Simulation summary

When the point defect As_S (site 2 of 2) in selenium monosulfide [P2_12_12_1] (1 in 16) is calculated with r²SCAN+D3(BJ)-ATM, the net magnetic moment of the simulation cell (spin only) is 1 μB and the largest atomic spin magnetic moment is 0.268 μB.